First-principles data

At the rev-vdW-DF2 level, the band of the O-H stretch of hydrogen-bonded OH bonded to Si (the lower in wavenumber of 2 such; one mode per cell) at the reacting site before the step O-H* + O-Si(nPr)Cl2* → (O)2Si(nPr)Cl* + HCl (earlier: Si(nPr)Cl3 binds at O-H and loses Cl as HCl) on a-SiO2 surface at a coverage of 4.1 OH/nm² (1.5 nm² supercell) (remark: such values missed their lab check in r2SCAN+rVV10; one small patch, and a learned potential made the glass) shows a harmonic wavenumber of 3332 cm-1.
According to RPBE//rev-vdW-DF2, the reaction Hf(N(CH3)2)(Cp)* → Hf(N(CH3)2)* + (Cp)* on Si-terminated HfSi(210) (axes b < c < a) (remark: the saddle has no imaginary mode on a rigid slab; a much lower path may exist) has an activation barrier from the adsorbed reactant of 2.28 eV.
According to r²SCAN+rVV10, the reaction Y-O + H2 → Y-H + H-O of one molecule with one Y-O bond in Y2O3 glass (for one 2.32 Å Y–O bond chosen for its low-energy transition state, attacked Y coordinated by 6 O, leaving O by 3 Y, Y–O–Y angles 96° and 131° to that bond) (remark: barely checked against measurements; a learned potential made the glass; other bonds change too; probably about 0.2 eV too low, to judge by coupled cluster on molecules; the search is unsure in glasses with a metal; includes the molecule's move from another atom, where it may react more easily) has an activation barrier (from the molecule's lowest state beside the bond) of 0.09 eV.
According to rev-vdW-DF2, the band of the antisymmetric C-H stretch of CH3 bonded to C (2 modes per cell) at the reacting site after the step Pt(MeCp)Me3 → Pt(MeCp)Me2* + Me* on Ru(0001), with a quarter layer of O in hcp hollows (2×2) (1.0 nm² cell) (remark: the product may have lower forms) has a mean length of the stretching bonds of 1.102 Å.
At the PBE0-D3(BJ)/SMD//B3LYP-D4 level, the aqueous In–As oxidation reaction between H2O2 and the In(OH)2(H2O)–AsH2 molecular cluster model of InAs (no extra waters treated explicitly, 1 molar etchant, oxidation in multiple steps) (remark: this method missed its lab check; in ωB97M-V/SMD it lies below a neighboring minimum, so is no barrier from that side; includes the metal's uptake of water; the metal may hold too few waters) shows a Gibbs energy of the second transition state relative to the separated reactants (2 H transfers, 25 °C) of -241.2 kJ/mol.
According to harmonic transition-state theory on rev-vdW-DF2, the reaction Al(CH3)3* → Al(CH3)2* + CH3* on Mo(321) precovered with 6.3 Br per nm² (1.11 nm² cell) (remark: this method missed its lab check on clean surfaces' barriers; may be too fast, as any rise to the separated fragments isn't counted) has a log10 of the reaction probability per collision from the gas (300 °C, if the layer doesn't block it) of -3.0.
According to DFT-r2SCAN, the interfacial boron interstitial in coincidence-matched Al3Sc(111)/TiN(111) with the TiN slab terminated by N (0.87 nm² of interface per solute atom, surface cell ratio 1:4, relative rotation 0°, residual TiN strain -3.4% / -3.4%) (remark: this method missed its lab check; an idealized interface, with no sites tried inside the TiN; the conductor would break within itself first) has a Rice-Wang change in the work of separation per solute atom (negative if embrittling) (solute on the Al3Sc fracture surface) of -1.02 eV and a change in the work of separation per area (solute on the Al3Sc fracture surface) of -0.19 J/m².
According to DFT-r2SCAN, an O vacancy near the interface of monoclinic HfO2(001) on amorphous SiO2 (0.6 Å into the amorphous SiO2 from interface 1) (remark: one site in one model; the same calculation in HSE06 missed its lab check) has a transition level above valence band of monoclinic HfO2 (+2/0) of 3.35 eV.
At the HSE06 on r²SCAN geometries level, the recoil ejection of O from the surface of bare monoclinic HfO2(-111) (kick along the outward normal to the O atom, which has 4 O-Hf bonds to the surface and lies 1.94 Å below the highest atom, 1.31 nm² cell at 0 K) (remark: not checked against measurements) shows a frozen-atom removal energy (to take neutral O far away with every atom frozen) of 9.18 eV.
At the LAK on r²SCAN geometries level, an O atom (bonded to 4 In; 2.94 Å from the defect) at an O vacancy with one H 3.1 Å away (charge -1; as H on metal; the missing O was bonded to 4 In; the metals nearest to the vacant site are In at 1.7 Å, In at 1.9 Å, In at 2.2 Å, In at 3.1 Å and In at 3.7 Å) in non-crystalline In–Ga–Zn oxide with [In]:[Ga]:[Zn] = 10:1:1 (remark: such values missed their lab check; a learned potential made the glass; it may ionize in a larger cell; metals trap two of the electrons, and in HSE06 such forms are almost never as stable as charge +1) shows a quadrupole coupling C_Q of ¹⁷O of -2.64 MHz.
According to PBEsol ΔSCF on r²SCAN+rVV10 geometries, an O atom (bonded to C and Si; accepting an H bond from O) of intact adsorbed Si(nPr)(OMe)3 on hydroxylated anatase TiO2 (001) facet with 4.7 singly coordinated OH groups per nm² (at a coverage of 0.78/nm²) (remark: not checked against measurements; the real surface's full reconstruction is left out) has a core-level O 1s binding-energy shift (relative to O bonded to C and Si in gaseous Si(nPr)(OMe)3) of -0.17 eV.
At the RPBE//rev-vdW-DF2 level, the transfer of one chlorine atom from AlCl3* to the surface, leaving AlCl2*, on F-modified RhAl(110) (Al/Rh-terminated, 11.9 preadsorbed F/nm²) (1.01 nm² surface supercell) (remark: the surface itself rearranges; counts from the reactant's rearranged layer; may include a further rebuilding of the surface; any barrier to entering the layer is left out) shows an energy of the transition state relative to the gas-phase reactant of 0.21 eV.
At the r²SCAN ΔSCF on r²SCAN+rVV10 geometries level, a C atom (in C4H12N2Ti; bonded to 3 H and N; C-N 1.44 Å; one of 3 alike) of the adsorbed product of the step Ti(NMe2)3* → Ti(NMe2)2* + NMe2* (earlier: Ti(NMe2)4 dissociates at its bond to NMe2) on clean (111) surface of copper (at a coverage of 1.14/nm²) (remark: not checked against measurements; the product may have lower forms) shows a core-level C 1s binding-energy shift (relative to C bonded to 3 H and N in gaseous Ti(NMe2)4, a mean over 8 such atoms, after adding the adsorbate-free surface's work function) of -0.20 eV, an initial-state part of the C 1s shift (relative to C bonded to 3 H and N in gaseous Ti(NMe2)4, a mean over 8 such atoms, after adding the adsorbate-free surface's work function) of 1.72 eV and a final-state (screening) part of the C 1s shift (relative to C bonded to 3 H and N in gaseous Ti(NMe2)4, a mean over 8 such atoms, after adding the adsorbate-free surface's work function) of -1.92 eV.
At the spin-polarized r²SCAN+rVV10 on geometries relaxed without spin level, an MFM capacitor of tetragonal (P4mm) PbZr0.5Ti0.5O3 (001) with its TiN(001) top and bottom electrodes shorted (16 cation planes thick, ending in (Zr,Ti)O2 below and PbO above, ordered alloy, rock-salt TiN strained to fit the film, abrupt single-domain model, polarized toward the top interface) (remark: the same calculation in HSE06 missed its lab check; the electrode is strained by up to 5.5%; sensitive to spin) shows an electron barrier (interface that the polarization points away from) of 0.34 eV, an electron barrier (interface that the polarization points toward) of 0.22 eV, a hole barrier (interface that the polarization points away from) of 2.47 eV and a hole barrier (interface that the polarization points toward) of 2.58 eV.
At the HSE06 on r²SCAN geometries level, C on P's site at the Ga core of the Lomer edge dislocation in GaP [F-43m] (Burgers vector 1/2⟨110⟩, line along ⟨110⟩, glide plane (001), core structure: 5/7 ring, one defect per 15.4 Å of line) (remark: the same calculation in r2SCAN missed its lab check in Si; includes the potential of a charged line, which depends on the cell; the crystal between the cell's cores is strongly sheared) shows a binding energy to the dislocation (positive if they attract, Fermi level 0.5 eV above the valence band) of 0.95 eV and a binding energy to the dislocation (positive if they attract, Fermi level 1.59 eV above the valence band) of 0.21 eV.
According to rev-vdW-DF2, the band of the umbrella of CH3 bonded to Si (one mode per cell) at the reacting site after the step SiH3CH3(g) → SiH3* + CH3* (at the two atoms of one dimer (bare Si and bare Ge)) on otherwise H-covered Si(001)-2×1 (2.4 nm² cell) (remark: not checked against measurements; the product may have lower forms) has an infrared intensity (per cell, field normal to the surface) of 5.5 km/mol.